Calculated properties

- a-Se₄₁Ge₃₃Sb₂₀S₆: r²SCAN (remark: a learned potential made the glass) static dielectric constant 21.8
- a-Se₃₀As₂₇Ge₂₅Ga₁₈: r²SCAN (remark: a learned potential made the glass) static dielectric constant 16.7